{"compound": "Nd2CuGa3", "space_group": "Imm2", "method": "GGA-PBEsol", "ΔHf [eV atom⁻¹]": -0.57}
{"compound": "Na6SeS5", "space_group": "P-62m", "method": "HSE06", "theoretical band gap Eg [eV]": 2.13}
{"compound": "MgIn2N2", "space_group": "R-3m", "method": "G0W0 with spin-orbit coupling", "theoretical band gap Eg [eV]": 1.02}
{"compound": "InAlN2", "space_group": "Pmc21", "method": "r²SCAN+rVV10", "modulus of rigidity (G) [GPa]": 85, "Young modulus [GPa]": 218}